Computed values

Within PBE0-D3(BJ)//ωB97X-D3(BJ), the electron-impact fragmentation of SiHBr$_{3}$ gas into the cation SiBr$_{3}$⁺ and the atomic anion H⁻ (remark: not checked against measurements) is found to have a thermodynamic energy threshold E$_{thr}$ at 0 K of 10.62 eV. Within ωB97M-V//ωB97X-D3(BJ), the gas-phase ion-pair formation e⁻ + SiCpMe3 → SiMe3⁺ + Cp⁻ + e⁻ (remark: not checked against measurements) is found to have a thermodynamic energy threshold E$_{thr}$ at 0 K of 7.57 eV. the gas-phase dissociative ionization e⁻ + WF5(SMe) → WF5⁺ + SMe + 2 e⁻ was studied in B2GP-PLYP-D3(BJ)//ωB97X-D3(BJ) (remark: not checked against measurements), where its thermodynamic energy threshold E$_{thr}$ at 0 K equals 11.48 eV. Within CCSD(T)//ωB97X-D3(BJ), formation of the ion–neutral complex SnH$_{2}$⁺ from SnH$_{2}$Br by electron impact in the gas phase (other products: Br + 2e⁻) (remark: not checked against measurements) is found to have a thermodynamic energy threshold E$_{thr}$ at 0 K of 9.99 eV. Within r2SCAN-D4//ωB97X-D3(BJ), the gas-phase ion-pair formation e⁻ + CoMe(CO)4 → CoMe(CO)3⁻ + CO⁺ + e⁻ (remark: not checked against measurements; the double hybrid and the other functionals disagree) is found to have a thermodynamic energy threshold E$_{thr}$ at 0 K of 13.56 eV. the gas-phase dissociative electron attachment e⁻ + TaCl4(NMe2) → TaCl4 + NMe2⁻ was studied in r2SCAN-D4//ωB97X-D3(BJ) (remark: not checked against measurements), where its thermodynamic energy threshold E$_{thr}$ at 0 K equals 2.74 eV. Within PBE0-D3(BJ)//ωB97X-D3(BJ), the gas-phase dissociative electron attachment e⁻ + Ta(iPr)F4 → TaF4 + iPr⁻ (remark: not checked against measurements) is found to have a thermodynamic energy threshold E$_{thr}$ at 0 K of 3.03 eV. the electron-attachment-induced cleavage of vapor-phase HfCl$_{4}$(OH$_{2}$) into neutral HfCl$_{3}$(OH$_{2}$) and the atomic chlorine anion was studied in PBE0-D3(BJ)//ωB97X-D3(BJ) (remark: not checked against measurements), where its thermodynamic energy threshold E$_{thr}$ at 0 K equals 1.57 eV.